Computed values

Within LAK, Hf₄PdCu (P4/mmm, no. 123) is found to have a DOS near E_F (about ±0.2 eV) of 0.706 states/eV per atom.
TaZnAg (P4/nmm, no. 129) (lattice parameters set to TaAuAg values) was studied in DFT (PBEsol), where its DOS near E_F (about ±0.2 eV) equals 0.613 states/eV per atom, its directionally averaged bare plasma frequency equals 5.032 eV, its ħω_p,ab equals 5.670 eV, its ħω_p,c equals 3.412 eV, its product of resistivity and electron mean free path, averaged over directions equals 11.34 10⁻¹⁶ Ω m² and its ρλ figure of merit for basal-plane transport equals 9.138 10⁻¹⁶ Ω m².
Within DFT (PBEsol), Au₃Ni (P6₃/mmc, no. 194) is found to have a DOS near E_F (about ±0.2 eV) of 0.602 states/eV per atom.
LaCeIr2Ga6 (Amm2) (+2% biaxial strain in the (001) plane) was studied in DFT (PBEsol), where its DOS near E_F (about ±0.2 eV) equals 1.028 states/eV per atom, its E_strained − E_unstrained equals 4.360 meV/atom and its mean in-plane normal stress in the tension-positive convention equals 1.623 GPa.
LaPdGeO (P4/nmm, no. 129) was studied in rev-vdW-DF2, where its DOS near E_F (about ±0.2 eV) equals 0.314 states/eV per atom.
Within DFT (PBEsol), MoVN (P3m1, no. 156) is found to have a DOS near E_F (about ±0.2 eV) of 0.684 states/eV per atom, an average band velocity magnitude at E_F of 4.735 10⁵ m/s, a directionally averaged bare plasma frequency of 6.235 eV, a ħω_p,ab of 5.938 eV, a ħω_p,c of 6.790 eV and a product of resistivity and electron mean free path, averaged over directions of 6.533 10⁻¹⁶ Ω m².
Within DFT (PBEsol), VIr3 (Pm-3m) (at 9 GPa) is found to have a DOS near E_F (about ±0.2 eV) of 0.538 states/eV per atom and an average band velocity magnitude at E_F of 4.848 10⁵ m/s.
Within DFT-LDA, Ti₂AlN (R3̄m, no. 166) is found to have a DOS near E_F (about ±0.2 eV) of 0.444 states/eV per atom, an average band velocity magnitude at E_F of 3.265 10⁵ m/s, a directionally averaged bare plasma frequency of 3.559 eV, a ħω_p,ab of 3.483 eV, a ħω_p,c of 3.705 eV and a product of resistivity and electron mean free path, averaged over directions of 15.73 10⁻¹⁶ Ω m².
Sc2ZrIn (Pmm2) was studied in r²SCAN+SOC, where its DOS near E_F (about ±0.2 eV) equals 0.744 states/eV per atom and its average band velocity magnitude at E_F equals 2.645 10⁵ m/s.
NbW4 (I4/mmm) was studied in r²SCAN+SOC, where its DOS near E_F (about ±0.2 eV) equals 0.317 states/eV per atom.
HfRu₂Si₂ (I4/mmm, no. 139) was studied in DFT (PBEsol), where its DOS near E_F (about ±0.2 eV) equals 0.362 states/eV per atom, its Voigt–Reuss–Hill shear modulus equals 84.03 GPa, its E_Hill equals 222.4 GPa, its elastic constant C11 equals 314.4 GPa, its elastic constant C12 equals 164.8 GPa and its elastic constant C13 equals 149.0 GPa.
HfAuCu (P4/nmm) was studied in DFT (PBEsol), where its DOS near E_F (about ±0.2 eV) equals 0.472 states/eV per atom, its elastic constant C11 equals 170.2 GPa, its elastic constant C12 equals 171.1 GPa, its elastic constant C13 equals 127.6 GPa, its elastic constant C33 equals 261.1 GPa and its elastic constant C44 equals 52.63 GPa.
Within DFT (PBEsol), ZrCuAg2 (I-4m2) (on the lattice of ZrAuAg2) is found to have a DOS near E_F (about ±0.2 eV) of 0.711 states/eV per atom, an average band velocity magnitude at E_F of 3.886 10⁵ m/s, a directionally averaged bare plasma frequency of 4.289 eV, a ħω_p,ab of 4.627 eV, a ħω_p,c of 3.515 eV and a product of resistivity and electron mean free path, averaged over directions of 12.06 10⁻¹⁶ Ω m².
In2SnGeAs2 (P1) was studied in TASK, where its DOS near E_F (about ±0.2 eV) equals 0.122 states/eV per atom.
NiAs-type TiSe (P6₃/mmc, no. 194) (-2% isotropic strain within the (112̄0) plane) was studied in r2SCAN meta-GGA, where its DOS near E_F (about ±0.2 eV) equals 0.627 states/eV per atom, its E_strained − E_unstrained equals 8.941 meV/atom and its mean in-plane normal stress in the tension-positive convention equals -4.325 GPa.
La₂Pd₂SnAs (P6̄m2, no. 187) (lattice parameters set to La₂Pd₂GeAs values) was studied in rev-vdW-DF2, where its DOS near E_F (about ±0.2 eV) equals 0.493 states/eV per atom.
MoTiSiGe₃ (C2, no. 5) (-2.25% isotropic strain within the (010) plane) was studied in BEEF-vdW, where its DOS near E_F (about ±0.2 eV) equals 0.406 states/eV per atom, its E_strained − E_unstrained equals 16.64 meV/atom and its mean in-plane normal stress in the tension-positive convention equals -8.129 GPa.
Within MS-B86bl, Mg4RhAg (P4/mmm) (at 3 GPa) is found to have a DOS near E_F (about ±0.2 eV) of 0.276 states/eV per atom.
Within r²SCAN+SOC, MoSi2-type Zr₂Pd (I4/mmm, no. 139) (+1.5% shear, axes [110] and [001]) is found to have a DOS near E_F (about ±0.2 eV) of 0.642 states/eV per atom, an average band velocity magnitude at E_F of 4.491 10⁵ m/s, an E_strained − E_unstrained of 0.840 meV/atom and a shearing stress (τ) of 0.910 GPa.
CoNiZnSi (F4̄3m, no. 216) was studied in DFT-LDA, where its DOS near E_F (about ±0.2 eV) equals 0.786 states/eV per atom, its average band velocity magnitude at E_F equals 3.592 10⁵ m/s and its maximum spin magnetic moment on a single atom equals 0.000 μ_B.
HfReSe₂Te₂ (P6̄m2, no. 187) was studied in r²SCAN+rVV10, where its DOS near E_F (about ±0.2 eV) equals 0.452 states/eV per atom.
Hf₅Pd (P4/mmm, no. 123) was studied in HSE06 hybrid DFT, where its DOS near E_F (about ±0.2 eV) equals 0.722 states/eV per atom.
Within WC, ordered Si₀.₅Ge₀.₅ (P6₃/mmc, no. 194) is found to have a DOS near E_F (about ±0.2 eV) of 0.344 states/eV per atom and an average band velocity magnitude at E_F of 11.68 10⁵ m/s.
Within BLYP, SrAlPdGe₂ (I4̄m2, no. 119) is found to have a DOS near E_F (about ±0.2 eV) of 0.278 states/eV per atom.
Within LAK, Mo₆GaSb (Pm3̄, no. 200) is found to have a DOS near E_F (about ±0.2 eV) of 0.517 states/eV per atom.
La₂Mn₂O₃S₂ (I4/mmm, no. 139) was studied in WC (remark: not the ground state), where its DOS near E_F (about ±0.2 eV) equals 0.216 states/eV per atom, its spin polarization near the Fermi level equals 41.02 % and its maximum spin magnetic moment on a single atom equals 4.318 μ_B.
Nb₂InC (R3m, no. 160) was studied in rSCAN, where its DOS near E_F (about ±0.2 eV) equals 0.417 states/eV per atom and its average band velocity magnitude at E_F equals 4.598 10⁵ m/s.
Within HSE06 hybrid DFT, Ta2Nb3VC3 (P3m1) is found to have a DOS near E_F (about ±0.2 eV) of 0.235 states/eV per atom.
NbPtAl₂ (P4/mmm, no. 123) (+1.5% axial strain in the [001] direction) was studied in HISS, where its DOS near E_F (about ±0.2 eV) equals 0.340 states/eV per atom and its average band velocity magnitude at E_F equals 5.540 10⁵ m/s.
TiNi2Al (Fm-3m) was studied in rVV10, where its DOS near E_F (about ±0.2 eV) equals 0.888 states/eV per atom and its average band velocity magnitude at E_F equals 2.990 10⁵ m/s.
Ti₂NbZn (I4/mmm, no. 139) was studied in HSE06 hybrid DFT, where its DOS near E_F (about ±0.2 eV) equals 0.777 states/eV per atom and its average band velocity magnitude at E_F equals 3.666 10⁵ m/s.
Within WC, Nb5Mn (Cmmm) is found to have a DOS near E_F (about ±0.2 eV) of 0.995 states/eV per atom.